Crystal  Space group  Case  Method  Ionisation energy [eV]
SnPtS4  C2/m  isolated sheet, N = 2 layers  rev-vdW-DF2  6.19